We ran PBE on GeSi2O6 in C222 (uniaxial strain ε = -2% along [001]) and found that its energy difference ΔE with respect to the unstrained lattice is 1.417 meV/atom and its uniaxial normal stress (compression negative) is -1.430 GPa.